DFT results

## the gas-phase dissociative electron attachment e⁻ + SnH(NMe2) → Sn(NMe2)⁻ + H
PBE0-D3(BJ)//ωB97X-D3(BJ) results
remark: not checked against measurements
thermochemical threshold at 0 K: 1.91 eV

## gas-phase dissociative electron attachment e⁻ + Ge(OEt)3 → Ge(OEt)2 + OEt⁻
ωB97M-V//ωB97X-D3(BJ) results
remark: not checked against measurements
thermochemical threshold at 0 K: -0.17 eV

## electron-induced dipolar dissociation of gaseous Bi(OH)2 into Bi(OH)⁺ and OH⁻
B2GP-PLYP-D3(BJ)//ωB97X-D3(BJ) results
remark: not checked against measurements
thermochemical threshold at 0 K: 8.73 eV

## gas-phase dissociative ionization e⁻ + GaH2(NEt2) → GaH2 + NEt2⁺ (rearranged) + 2 e⁻
ωB97M-V//ωB97X-D3(BJ) results
remark: not checked against measurements
thermochemical threshold at 0 K: 8.44 eV

## the gas-phase dissociative ionization e⁻ + IrHCl3 → IrHCl2⁺ + Cl + 2 e⁻
CCSD(T)//ωB97X-D3(BJ) results
remark: not checked against measurements
thermochemical threshold at 0 K: 12.03 eV

## process e⁻ + In(O2CH) → In⁻ + O2CH (DEA, gas phase)
PBE0-D3(BJ)//ωB97X-D3(BJ) results
remark: not checked against measurements; an atom's spin-orbit lowering may be too small
thermochemical threshold at 0 K: 3.92 eV

## the gas-phase dissociative electron attachment e⁻ + As(iPr)Cl2 → AsCl2 + iPr⁻
CCSD(T)//ωB97X-D3(BJ) results
remark: not checked against measurements
thermochemical threshold at 0 K: 2.80 eV

## gas-phase dissociative attachment (e + CH3CF=CH2 → H + CH2CFCH2⁻), parent molecule: 2-fluoropropene
r2SCAN-D4//ωB97X-D3(BJ) results
remark: not checked against measurements
thermochemical threshold at 0 K: 2.79 eV

## the gas-phase dissociative electron attachment e⁻ + guan → (CH3)2NCNCH(CH3)2 + NiPr⁻, parent molecule: the neutral radical of the N,N'-diisopropyl-2-dimethylamidoguanidinato ligand
PBE0-D3(BJ)//ωB97X-D3(BJ) results
remark: not checked against measurements
thermochemical threshold at 0 K: 3.00 eV

## the gas-phase dissociative electron attachment e⁻ + Rh(C2H4) → Rh⁻ + C2H4
r2SCAN-D4//ωB97X-D3(BJ) results
remark: not checked against measurements; an atom's spin-orbit lowering may be too small
thermochemical threshold at 0 K: 0.90 eV

## dissociative ionization of gaseous Si(CF3)F by electron impact to give rearranged Si(CF3)⁺, neutral F and 2 outgoing electrons
PBE0-D3(BJ)//ωB97X-D3(BJ) results
remark: not checked against measurements
thermochemical threshold at 0 K: 12.83 eV

## gas-phase dissociative electron attachment e⁻ + SnMe2Br → SnMeBr + CH3⁻
CCSD(T)//ωB97X-D3(BJ) results
remark: not checked against measurements
thermochemical threshold at 0 K: 1.28 eV